Computed values

Zn2TlCsSb2 [P-3m1, #164], neutral vacant Zn site (Va_Zn), supercell of 24 atoms; DD-r²SCANH (remark: doubtful); calculated widest band gap in the vicinity of the Fermi level: 0.487 eV; calculated ε(lowest unoccupied) − ε(highest occupied): 0.000 eV; net spin magnetic moment per cell: 0.500 μB; highest spin moment of any atom: 0.189 μB